Relaxed structures from a DFT study of Ge on As's site at the Ga core of the Lomer edge dislocation in GaAs (F-43m)

They can include metastable forms and reference structures, such as a clean host or a free molecule. Learned potentials proposed many of the starting structures, and made any amorphous part.

The defect in the dipole's cell (As279Ga280Ge, charge +1), relaxed in r2SCAN:
560
Lattice="19.9079 -20.1493 -2.0116 19.9108 20.1493 1.9971 0 0 16.0337" pbc="T T T"
Ga 19.955 -18.009 -0.011
As 22.049 -16.573 -0.015
As 18.074 -16.517 -0.012
Ga 20.437 -12.25 -0.011
Ga 24.429 -12.28 -0.011
Ga 16.539 -12.14 -0.007
Ga 12.626 -11.982 -0.004
As 26.507 -10.879 -0.01
As 18.526 -10.755 -0.009
As 22.448 -10.811 -0.011
As 10.605 -10.678 -0.002
As 14.628 -10.675 -0.007
Ga 8.631 -6.711 0.011
Ga 12.588 -6.668 -0.005
Ga 16.488 -6.562 -0.006
Ga 20.359 -6.474 -0.009
Ga 24.371 -6.466 -0.01
Ga 28.465 -6.374 -0.011
Ga 32.584 -6.373 -0.012
As 10.582 -5.357 0.007
As 6.713 -5.244 0.031
As 14.491 -5.218 -0.006
As 18.343 -5.035 -0.007
As 22.309 -5.026 -0.008
As 26.35 -4.974 -0.01
As 34.7 -4.972 -0.012
As 30.525 -4.853 -0.01
Ga 9.384 -1.216 0.024
Ga 11.823 -1.24 0.004
Ga 5.632 -0.823 0.006
Ga 15.667 -0.816 -0.003
Ga 1.571 -0.743 -0.002
Ga 19.682 -0.742 -0.006
Ga 23.721 -0.7 -0.008
Ga 37.333 -0.7 -0.014
Ga 27.815 -0.623 -0.01
Ga 33.235 -0.622 -0.012
As 19.554 -19.403 1.997
Ga 18.29 -15.099 1.994
Ga 22.26 -15.142 1.992
As 20.327 -13.676 1.991
As 24.344 -13.733 1.993
As 16.472 -13.52 1.996
Ga 18.525 -9.361 1.996
Ga 22.449 -9.365 1.994
Ga 26.496 -9.388 1.993
Ga 30.523 -9.393 1.993
Ga 10.613 -9.34 2.004
Ga 14.619 -9.329 1.997
As 8.593 -8.034 2.018
As 12.61 -8.011 1.998
As 16.57 -7.932 1.997
As 20.463 -7.899 1.996
As 24.458 -7.926 1.994
As 28.508 -7.871 1.993
Ga 10.601 -4.024 2.016
Ga 14.381 -3.856 1.999
Ga 6.834 -3.85 2.021
Ga 18.154 -3.624 1.998
Ga 22.123 -3.596 1.996
Ga 26.215 -3.519 1.994
Ga 34.833 -3.518 1.993
Ga 30.523 -3.36 1.993
As 8.779 -2.501 2.011
As 12.425 -2.514 2.01
As 5.121 -2.188 2.017
As 16.104 -2.209 1.999
As 20.041 -2.147 1.997
As 24.052 -2.118 1.996
As 36.996 -2.116 1.991
As 28.219 -2.024 1.995
As 32.828 -2.023 1.992
Ga 8.219 1.946 2.021
Ga 13.044 1.917 2.003
Ga 4.07 2.096 2.004
Ga 17.172 2.1 1.998
Ga 21.185 2.143 1.997
Ga 25.124 2.201 1.997
Ga 35.923 2.202 1.99
Ga 28.79 2.677 1.994
Ga 32.257 2.678 1.993
As 10.626 3.131 2.009
As 6.249 3.474 2.003
As 14.986 3.47 1.999
As 19.091 3.583 1.998
As 23.063 3.632 1.997
As 26.766 3.927 1.995
As 34.28 3.929 1.992
As 30.523 4.275 1.994
Ga 8.599 7.729 2.001
Ga 12.633 7.73 2.001
Ga 16.706 7.867 1.999
Ga 20.695 7.895 1.998
Ga 24.586 7.997 1.997
Ga 28.503 8.162 1.996
As 10.615 9.252 2.001
As 14.63 9.272 2
As 18.686 9.336 1.999
As 22.604 9.39 1.998
As 26.494 9.461 1.998
Ga 24.621 13.564 2.007
Ga 16.772 13.686 1.998
Ga 20.78 13.671 2
As 18.837 15.128 1.997
As 22.79 15.12 1.992
Ga 19.949 -18.001 4.001
As 22.042 -16.562 3.998
As 18.07 -16.511 4
Ga 20.438 -12.252 3.998
Ga 24.429 -12.278 3.998
Ga 16.541 -12.143 4.001
Ga 12.628 -11.982 4.006
As 26.507 -10.878 3.998
As 18.527 -10.756 4
As 22.448 -10.811 3.998
As 10.609 -10.679 4.009
As 14.631 -10.677 4.001
Ga 8.623 -6.677 4.013
Ga 12.592 -6.672 4.006
Ga 16.492 -6.562 4.001
Ga 20.362 -6.475 4
Ga 24.372 -6.467 3.999
Ga 28.464 -6.374 3.998
Ga 32.581 -6.373 3.997
As 10.604 -5.365 4.01
As 6.718 -5.225 4.012
As 14.496 -5.221 4.002
As 18.349 -5.037 4.001
As 22.312 -5.027 4
As 26.351 -4.974 3.998
As 34.694 -4.972 3.997
As 30.523 -4.852 3.998
Ga 9.395 -1.222 4.014
Ga 11.828 -1.226 4.012
Ga 5.556 -0.814 4.021
Ga 15.674 -0.818 4.005
Ga 1.543 -0.739 4.009
Ga 19.686 -0.743 4.002
Ga 23.722 -0.7 4
Ga 37.323 -0.698 3.996
Ga 27.815 -0.623 3.999
Ga 33.231 -0.622 3.997
As 7.75 0.546 4.008
As 13.478 0.535 4.006
As 3.678 0.701 4.009
As 17.55 0.697 4.002
As 21.58 0.743 4.001
As 25.618 0.814 4.001
As 35.428 0.818 3.995
As 29.28 1.341 3.999
As 31.767 1.342 3.998
Ga 10.621 4.654 4.011
Ga 6.404 4.921 4.006
Ga 14.826 4.915 4.004
Ga 18.878 5.006 4.002
Ga 22.844 5.047 4.002
Ga 26.674 5.299 4
Ga 34.37 5.303 3.996
Ga 30.522 5.573 3.998
As 8.581 6.225 4.006
As 12.653 6.227 4.006
As 16.791 6.413 4.003
As 20.808 6.473 4.003
As 24.659 6.623 4.001
As 28.511 6.831 4
As 32.531 6.835 3.997
Ga 14.642 10.763 4.003
Ga 18.684 10.781 4.003
Ga 22.601 10.78 4.005
Ga 26.501 10.799 4.006
As 16.68 12.225 4.003
As 20.669 12.248 4.003
As 24.556 12.205 4.011
As 12.63 12.28 4.004
Ga 22.991 16.529 4.002
Ga 19.018 16.557 4.002
As 21.101 18.006 4
As 19.554 -19.402 6.006
Ga 18.289 -15.096 6.007
Ga 22.259 -15.139 6.004
As 20.325 -13.674 6.005
As 24.344 -13.732 6.002
As 16.471 -13.518 6.009
Ga 18.526 -9.361 6.004
Ga 22.45 -9.365 6.003
Ga 26.496 -9.388 6.002
Ga 30.523 -9.394 6.001
Ga 10.61 -9.333 6.011
Ga 14.622 -9.332 6.007
As 8.596 -8.023 6.012
As 12.617 -8.016 6.008
As 16.572 -7.932 6.005
As 20.465 -7.899 6.004
As 24.458 -7.927 6.003
As 28.508 -7.871 6.002
Ga 10.608 -4.024 6.009
Ga 6.837 -3.856 6.013
Ga 14.383 -3.859 6.007
Ga 18.156 -3.624 6.006
Ga 22.125 -3.596 6.004
Ga 26.216 -3.519 6.003
Ga 34.829 -3.518 6.001
Ga 30.522 -3.359 6.002
As 8.784 -2.506 6.009
As 12.434 -2.512 6.01
As 5.115 -2.208 6.013
As 16.106 -2.211 6.007
As 20.043 -2.148 6.006
As 24.053 -2.118 6.005
As 36.991 -2.115 6
As 28.219 -2.024 6.003
As 32.826 -2.023 6.001
Ga 8.189 1.924 6.011
Ga 13.044 1.92 6.009
Ga 4.058 2.109 6.011
Ga 17.174 2.1 6.006
Ga 21.185 2.143 6.005
Ga 25.124 2.201 6.005
Ga 35.921 2.206 5.999
Ga 28.79 2.678 6.003
Ga 32.256 2.679 6.002
As 10.617 3.121 6.009
As 6.242 3.477 6.009
As 14.988 3.471 6.008
As 19.092 3.583 6.007
As 23.063 3.632 6.006
As 26.766 3.927 6.004
As 34.278 3.932 6.001
As 30.523 4.275 6.003
Ga 8.599 7.73 6.009
Ga 12.635 7.733 6.008
Ga 16.706 7.867 6.008
Ga 20.695 7.894 6.007
Ga 24.587 7.997 6.007
Ga 28.505 8.163 6.005
As 10.616 9.252 6.009
As 14.631 9.274 6.008
As 18.685 9.336 6.008
As 22.604 9.389 6.008
As 26.495 9.459 6.01
Ga 24.634 13.584 6.008
Ga 16.765 13.684 6.008
Ga 20.771 13.674 6.007
As 18.824 15.126 6.006
As 22.783 15.116 6.006
Ga 19.954 -18.007 8.013
As 22.047 -16.568 8.009
As 18.074 -16.515 8.012
Ga 24.429 -12.279 8.008
Ga 20.438 -12.249 8.009
Ga 16.539 -12.14 8.013
Ga 12.627 -11.98 8.015
As 26.507 -10.878 8.007
As 18.526 -10.754 8.01
As 22.448 -10.81 8.008
As 10.607 -10.677 8.013
As 14.629 -10.674 8.014
Ga 8.623 -6.676 8.012
Ga 12.592 -6.671 8.01
Ga 16.492 -6.563 8.009
Ga 20.362 -6.475 8.009
Ga 24.372 -6.467 8.007
Ga 28.464 -6.374 8.006
Ga 32.581 -6.373 8.006
As 10.604 -5.363 8.009
As 6.717 -5.224 8.014
As 14.496 -5.222 8.011
As 18.348 -5.037 8.01
As 22.311 -5.027 8.009
As 26.351 -4.974 8.007
As 34.694 -4.972 8.005
As 30.522 -4.852 8.006
Ga 9.394 -1.221 8.005
Ga 11.827 -1.227 8.009
Ga 5.554 -0.813 8.006
Ga 15.674 -0.818 8.009
Ga 1.542 -0.738 8.017
Ga 19.686 -0.743 8.01
Ga 23.722 -0.7 8.009
Ga 37.323 -0.697 8.004
Ga 27.815 -0.623 8.007
Ga 33.231 -0.621 8.006
As 7.749 0.546 8.012
As 13.478 0.535 8.011
As 3.677 0.703 8.012
As 17.549 0.697 8.01
As 21.58 0.743 8.01
As 25.618 0.814 8.01
As 35.428 0.818 8.004
As 29.28 1.341 8.007
As 31.767 1.343 8.007
Ga 10.621 4.655 8.007
Ga 6.404 4.922 8.012
Ga 14.826 4.914 8.012
Ga 18.877 5.006 8.011
Ga 22.843 5.046 8.011
Ga 26.675 5.299 8.009
Ga 34.37 5.303 8.007
Ga 30.523 5.573 8.008
As 8.581 6.225 8.012
As 12.653 6.227 8.011
As 16.79 6.413 8.012
As 20.808 6.471 8.011
As 24.659 6.621 8.009
As 28.512 6.83 8.009
As 32.532 6.835 8.008
Ga 14.641 10.763 8.013
Ga 18.683 10.782 8.012
Ga 22.603 10.785 8.01
Ga 26.505 10.81 8.01
As 16.678 12.225 8.012
As 24.556 12.213 8.01
As 12.629 12.28 8.013
As 20.667 12.25 8.011
Ga 22.978 16.528 8.011
Ga 19.011 16.556 8.011
As 21.092 18.006 8.01
As 19.568 -19.411 10.018
Ga 18.29 -15.096 10.015
Ga 22.261 -15.143 10.013
As 20.327 -13.675 10.013
As 24.345 -13.735 10.011
As 16.471 -13.518 10.017
Ga 18.524 -9.359 10.014
Ga 22.449 -9.364 10.012
Ga 26.496 -9.389 10.011
Ga 30.523 -9.394 10.01
Ga 10.61 -9.338 10.018
Ga 14.617 -9.327 10.019
As 8.59 -8.031 10.007
As 12.607 -8.008 10.019
As 16.569 -7.93 10.015
As 20.462 -7.898 10.014
As 24.458 -7.926 10.012
As 28.508 -7.871 10.01
Ga 10.601 -4.023 10.003
Ga 14.38 -3.858 10.013
Ga 6.832 -3.848 10.007
Ga 18.153 -3.624 10.013
Ga 22.123 -3.596 10.013
Ga 26.215 -3.519 10.011
Ga 34.832 -3.518 10.009
Ga 30.523 -3.359 10.01
As 8.778 -2.501 10.008
As 12.427 -2.513 10.011
As 5.119 -2.186 10.009
As 16.103 -2.21 10.014
As 20.04 -2.148 10.014
As 24.052 -2.118 10.013
As 36.996 -2.116 10.009
As 28.219 -2.024 10.012
As 32.828 -2.023 10.01
Ga 8.216 1.947 10
Ga 13.043 1.917 10.014
Ga 4.066 2.102 10.015
Ga 17.172 2.099 10.014
Ga 21.184 2.142 10.014
Ga 25.124 2.201 10.014
Ga 35.923 2.204 10.009
Ga 28.79 2.677 10.012
Ga 32.257 2.678 10.011
As 10.625 3.131 10.009
As 6.248 3.477 10.014
As 14.986 3.47 10.017
As 19.091 3.582 10.016
As 23.062 3.631 10.015
As 26.766 3.927 10.013
As 34.28 3.931 10.011
As 30.524 4.275 10.012
Ga 8.599 7.729 10.017
Ga 12.632 7.73 10.016
Ga 16.705 7.867 10.016
Ga 20.694 7.894 10.014
Ga 24.587 7.998 10.012
Ga 28.504 8.164 10.012
As 10.615 9.252 10.017
As 14.63 9.273 10.017
As 18.684 9.336 10.015
As 22.603 9.389 10.012
As 26.495 9.46 10.01
Ga 24.634 13.584 10.012
Ga 16.764 13.684 10.017
Ga 20.77 13.674 10.016
As 18.824 15.126 10.016
As 22.782 15.116 10.016
Ga 19.956 -18.005 12.018
As 22.052 -16.574 12.015
As 18.074 -16.515 12.017
Ga 24.43 -12.28 12.015
Ga 20.437 -12.25 12.016
Ga 16.539 -12.14 12.02
Ga 12.625 -11.981 12.023
As 26.507 -10.879 12.015
As 18.526 -10.754 12.018
As 22.448 -10.811 12.015
As 10.605 -10.678 12.022
As 14.627 -10.674 12.021
Ga 8.627 -6.707 12.016
Ga 12.586 -6.666 12.024
Ga 16.487 -6.561 12.019
Ga 20.358 -6.474 12.018
Ga 24.371 -6.466 12.016
Ga 28.464 -6.374 12.015
Ga 32.583 -6.374 12.014
As 10.578 -5.355 12.011
As 6.708 -5.239 11.998
As 14.489 -5.218 12.02
As 18.342 -5.034 12.019
As 22.308 -5.026 12.017
As 26.35 -4.974 12.015
As 34.699 -4.972 12.014
As 30.524 -4.853 12.014
Ga 9.382 -1.213 11.994
Ga 11.82 -1.24 12.015
Ga 5.622 -0.817 12.022
Ga 15.665 -0.817 12.016
Ga 1.568 -0.741 12.027
Ga 19.681 -0.743 12.018
Ga 23.72 -0.7 12.017
Ga 37.333 -0.699 12.014
Ga 27.815 -0.623 12.016
Ga 33.235 -0.622 12.014
As 13.464 0.531 12.022
As 7.77 0.584 12
As 3.702 0.689 12.018
As 17.543 0.696 12.019
As 21.577 0.742 12.019
As 25.617 0.813 12.018
As 35.435 0.815 12.013
As 29.281 1.34 12.016
As 31.769 1.341 12.015
Ga 10.618 4.653 12.018
Ga 6.406 4.917 12.021
Ga 14.825 4.915 12.021
Ga 18.877 5.007 12.019
Ga 22.843 5.047 12.019
Ga 26.674 5.299 12.017
Ga 34.369 5.304 12.015
Ga 30.522 5.573 12.016
As 8.581 6.224 12.021
As 12.652 6.225 12.021
As 16.79 6.413 12.021
As 20.808 6.473 12.019
As 24.659 6.623 12.017
As 28.511 6.831 12.016
As 32.53 6.836 12.015
Ga 14.641 10.762 12.021
Ga 18.683 10.781 12.019
Ga 22.6 10.78 12.015
Ga 26.5 10.8 12.014
As 16.679 12.225 12.021
As 20.667 12.248 12.018
As 24.554 12.205 12.009
As 12.63 12.28 12.021
Ga 22.99 16.53 12.02
Ga 19.017 16.557 12.02
As 21.1 18.007 12.019
As 19.569 -19.413 14.016
Ga 18.29 -15.097 14.021
Ga 22.261 -15.144 14.018
As 20.328 -13.677 14.018
As 24.346 -13.736 14.019
As 16.471 -13.519 14.023
Ga 18.523 -9.36 14.022
Ga 22.449 -9.365 14.019
Ga 26.496 -9.389 14.019
Ga 30.523 -9.394 14.019
Ga 10.607 -9.34 14.027
Ga 14.618 -9.327 14.025
As 8.586 -8.027 14.029
As 12.604 -8.009 14.025
As 16.568 -7.929 14.023
As 20.462 -7.898 14.021
As 24.457 -7.927 14.02
As 28.508 -7.871 14.019
Ga 10.562 -4.058 14.027
Ga 6.908 -3.986 14.035
Ga 14.354 -3.86 14.023
Ga 18.137 -3.623 14.023
Ga 22.116 -3.595 14.021
Ga 26.214 -3.519 14.02
Ga 34.848 -3.519 14.018
Ga 30.527 -3.362 14.018
As 12.383 -2.526 14.026
As 8.736 -2.446 14.026
As 16.079 -2.208 14.024
Ge 5.246 -2.131 14.028
As 20.028 -2.148 14.023
As 24.047 -2.119 14.022
As 37.026 -2.12 14.017
As 28.219 -2.025 14.02
As 32.839 -2.026 14.018
Ga 8.211 1.937 14.026
Ga 13.039 1.918 14.025
Ga 4.071 2.09 14.026
Ga 17.171 2.1 14.023
Ga 21.184 2.143 14.022
Ga 25.124 2.201 14.022
Ga 35.924 2.204 14.016
Ga 28.79 2.677 14.02
Ga 32.257 2.679 14.019
As 10.621 3.13 14.026
As 6.247 3.473 14.025
As 14.984 3.47 14.025
As 19.09 3.583 14.023
As 23.062 3.632 14.023
As 26.766 3.927 14.021
As 34.28 3.93 14.018
As 30.523 4.275 14.02
Ga 8.599 7.728 14.026
Ga 12.632 7.729 14.025
Ga 16.705 7.867 14.024
Ga 20.695 7.895 14.023
Ga 24.586 7.997 14.021
Ga 28.502 8.162 14.021
As 10.615 9.251 14.026
As 14.63 9.272 14.025
As 18.685 9.336 14.024
As 22.603 9.39 14.021
As 26.493 9.461 14.02
Ga 24.619 13.565 14.014
Ga 16.77 13.685 14.026
Ga 20.777 13.67 14.022
As 18.835 15.127 14.025
As 22.787 15.119 14.028
As 13.465 0.532 16.029
As 3.707 0.682 16.03
As 17.544 0.697 16.027
As 21.578 0.743 16.026
As 25.617 0.814 16.026
As 35.435 0.814 16.018
As 29.281 1.34 16.024
As 31.769 1.341 16.023
Ga 10.619 4.653 16.033
Ga 6.406 4.916 16.032
Ga 14.825 4.914 16.029
Ga 18.878 5.006 16.028
Ga 22.843 5.047 16.027
Ga 26.674 5.299 16.025
Ga 34.369 5.303 16.022
Ga 30.522 5.573 16.024
As 8.581 6.224 16.031
As 12.652 6.225 16.03
As 16.79 6.413 16.028
As 20.808 6.473 16.027
As 24.659 6.623 16.026
As 28.511 6.831 16.025
As 32.53 6.835 16.023
Ga 14.642 10.762 16.029
Ga 18.685 10.781 16.028
Ga 22.601 10.78 16.027
Ga 26.497 10.799 16.026
As 16.68 12.224 16.029
As 20.67 12.25 16.028
As 24.554 12.21 16.027
As 12.63 12.279 16.03
Ga 23.135 16.523 16.026
Ga 19.063 16.557 16.027
As 21.185 17.989 16.027
As 7.773 0.583 16.052
